Calculated properties

tetragonal In₂Sr₆NF (space group I4/mmm, no. 139); r²SCAN; E_f -1.12 eV atom⁻¹
Nb4Al4Si4C11 (space group P3m1); r²SCAN; E_f -0.34 eV atom⁻¹
tetragonal GaZnPt₂ (space group I4/mmm, no. 139); r²SCAN; E_f -0.61 eV atom⁻¹
tetragonal ZnCaBa (space group P4/nmm, no. 129); r²SCAN; E_f -0.14 eV atom⁻¹
monoclinic NdCs₃O₃ (space group C2/m, no. 12); r2SCAN+rVV10; E_f -2.05 eV atom⁻¹
hexagonal Ni₁₁Ge₃Si₃ (space group P6̄2m, no. 189); r²SCAN; E_f -0.36 eV atom⁻¹
anti-CdI2-type dititanium oxide (space group P3̄m1, no. 164); GGA-PBEsol; E_f -1.91 eV atom⁻¹
trigonal VNb₁₀TiB₂₄ (space group P3̄m1, no. 164); r²SCAN; E_f -0.78 eV atom⁻¹